| crystal | theory | net magnetic moment μ [μB/atom] |
|---|---|---|
| HgI2-type zinc chloride | r2SCAN+rVV10 | 0.0 |